Calculated properties

r²SCAN+rVV10 gives the originally bare (010) face of alpha-MoO3 after uptake of 3.1 HBr molecules per square nanometer (surface unit cell of 1.29 nm²) (remark: a rebuilt layer, which a real surface needn't reach; from a provisional projection; the slab may be too thin) an avg. Br-Mo ICOHP (added Br bonded to 1 Mo, ≥1 of them over 0.6 Å above it) of -3.30 eV and an ICOBI_avg(Br–Mo) for introduced Br bound to 1 Mo (the highest of them more than 0.6 Å above that Br) of 0.73.